According to r²SCAN, Pt substituting for Pd (Pt_Pd) (10-fold site) in Pd2GeSi (#99) (site fraction 1/16) has a density of states within about 0.4 eV of the Fermi energy of 0.253 states/eV per atom.
At the PBEsol level, N substituting for O (N_O) (6-fold site) in Sr6NbO8 (#139) (site fraction 1/16) shows a density of states within about 0.4 eV of the Fermi energy of 0.365 states/eV per atom.
According to r²SCAN+SOC, Ge substituting for Si (next to 6 Sc and 3 Zr) in ScZrSi (P31m) (1 in 18) has a density of states within about 0.4 eV of the Fermi energy of 0.992 states/eV per atom.
According to HSE06, Zr12C6As2PSe3 (#189) has a density of states within about 0.4 eV of the Fermi energy of 0.305 states/eV per atom and a mixing energy relative to Zr4C2PSe and Zr4C2AsSe in the P-6m2 structure of 2.480 meV/atom.
According to PBEsol, a neutral La vacancy in LaCoAs2 (P4/nmm) (32-atom cell) has a density of states within about 0.4 eV of the Fermi energy of 0.697 states/eV per atom, a degree of spin polarisation around E_F of 9.61 %, a total spin magnetic moment of the cell of 2.459 μ_B and a largest local spin magnetic moment μ_spin of 0.335 μ_B.
According to r²SCAN, a neutral Pt vacancy (next to 2 Ga, 8 Pt and 2 Y) in YPt6Ga (P4/mmm) (32-atom cell) has a density of states within about 0.4 eV of the Fermi energy of 0.542 states/eV per atom.
At the PBEsol level, Rh substituting for Pt (Rh_Pt) in A15 Nb3Pt (#223) (site fraction 1/8) shows a density of states within about 0.4 eV of the Fermi energy of 1.081 states/eV per atom.
At the r²SCAN level, Ti2VMoC4 (R3m) shows a density of states within about 0.4 eV of the Fermi energy of 0.415 states/eV per atom.
At the r²SCAN level, CaZrFe4Si4 (#123) (remark: doubtful: it relaxed to a cell whose proportions differ from the given one's by over 8%) shows a density of states within about 0.4 eV of the Fermi energy of 0.455 states/eV per atom, a degree of spin polarisation around E_F of -8.39 % and a largest local spin magnetic moment μ_spin of 2.566 μ_B.
According to PBEsol, CaAg5In (#119) has a density of states within about 0.4 eV of the Fermi energy of 0.377 states/eV per atom.
At the vdW-DF3-opt1 level, Mg5Pd6Sn (P2/m) shows a density of states within about 0.4 eV of the Fermi energy of 0.389 states/eV per atom.
According to MS1, SrPt4B (#191) has a density of states within about 0.4 eV of the Fermi energy of 0.525 states/eV per atom.
At the r²SCAN+rVV10 level, neutral Rh on the In site (Rh_In) in Sc3RhIn3Sn2 (#157) (periodic cell with 27 atoms) shows a density of states within about 0.4 eV of the Fermi energy of 0.388 states/eV per atom.
At the PBEsol level, Mo2CuAl3 (P63/mmc) shows a density of states within about 0.4 eV of the Fermi energy of 0.476 states/eV per atom.
At the HSE06 level, a neutral S vacancy (4-fold site) in In5S8 (I-4m2) (26-atom cell) shows a density of states within about 0.4 eV of the Fermi energy of 0.015 states/eV per atom.
According to r²SCAN, a neutral O interstitial in Ni6ZnAl8 (R-3) (60-atom cell) (remark: doubtful) has a density of states within about 0.4 eV of the Fermi energy of 0.316 states/eV per atom.
According to LDA, Co substituting for Si (Co_Si) in NiSi (#59) (25% Co-doped) has a density of states within about 0.4 eV of the Fermi energy of 0.757 states/eV per atom.
At the r²SCAN level, RhPd3 (#139) shows a density of states within about 0.4 eV of the Fermi energy of 1.151 states/eV per atom, a degree of spin polarisation around E_F of -24.10 % and a largest local spin magnetic moment μ_spin of 1.311 μ_B.
According to r²SCAN, a neutral Sb vacancy in FePd5Sb (P4/mmm) (28-atom cell) has a density of states within about 0.4 eV of the Fermi energy of 0.525 states/eV per atom, a total spin magnetic moment of the cell of 0.000 μ_B and a largest local spin magnetic moment μ_spin of 3.690 μ_B.
According to PBEsol, Ti5MoCu2 (#139) has a density of states within about 0.4 eV of the Fermi energy of 1.300 states/eV per atom.
According to r²SCAN+D3(BJ)-ATM, P substituting for C (P_C) in cubic Ti2C (25% P-doped) has a density of states within about 0.4 eV of the Fermi energy of 0.707 states/eV per atom.
According to optB88-vdW, SrAsF (#63) has a density of states within about 0.4 eV of the Fermi energy of 0.164 states/eV per atom.
At the PBEsol level, neutral Cu on the Zn site (Cu_Zn) (10-fold site) in Cu4Zn8Sn (#12) (periodic cell with 26 atoms) shows a density of states within about 0.4 eV of the Fermi energy of 0.294 states/eV per atom.
According to SOGGA, neutral Ir on the Sc site (Ir_Sc) (14-fold site) in Sc3Ir2Cu (#123) (periodic cell with 24 atoms) has a density of states within about 0.4 eV of the Fermi energy of 0.491 states/eV per atom.
At the SOGGA level, a neutral S vacancy (V_S) (next to 6 Sr) in Sr2YS3 (#164) (periodic cell with 24 atoms) shows a density of states within about 0.4 eV of the Fermi energy of 0.323 states/eV per atom.
According to r²SCAN, the neutral Ti self-interstitial (Ti_i) in Ti6N (#162) (periodic cell with 28 atoms) has a density of states within about 0.4 eV of the Fermi energy of 0.849 states/eV per atom.
At the HSE12s level, neutral Ga on the La site (Ga_La) in LaCu2GaGe (#107) (periodic cell with 25 atoms) shows a density of states within about 0.4 eV of the Fermi energy of 0.302 states/eV per atom.
At the r²SCAN level, a neutral Cu vacancy (V_Cu) in CaCu4Si3 (#123) (periodic cell with 32 atoms) shows a density of states within about 0.4 eV of the Fermi energy of 0.365 states/eV per atom.
At the r²SCAN+rVV10 level, Ti3Ru (Fm-3m) shows a density of states within about 0.4 eV of the Fermi energy of 0.841 states/eV per atom, a degree of spin polarisation around E_F of -1.36 % and a largest local spin magnetic moment μ_spin of 1.359 μ_B.
According to HSE06, In substituting for Nb (In_Nb) in cubic Nb3Sn (site fraction 1/24) has a density of states within about 0.4 eV of the Fermi energy of 0.681 states/eV per atom.
According to HSE06, Mn substituting for Cu (Mn_Cu) (next to 1 Al and 7 Zn) in Cu6Zn5Al (#12) (site fraction 1/18) has a density of states within about 0.4 eV of the Fermi energy of 0.183 states/eV per atom, a degree of spin polarisation around E_F of 2.56 %, a total spin magnetic moment of the cell of 4.214 μ_B and a largest local spin magnetic moment μ_spin of 4.205 μ_B.
According to MS-B86bl, InAlPSb (P3m1) has a density of states within about 0.4 eV of the Fermi energy of 0.076 states/eV per atom.